DFT results

Sc4Se3S [Cmmm, no. 65]
functional: HSE06
average DOS within approximately ±0.4 eV of the Fermi level: 0.384 states/eV per atom

TiVCrMn [F-43m, no. 216]
functional: r²SCAN
cell volume per atom: 12.6 Å³/atom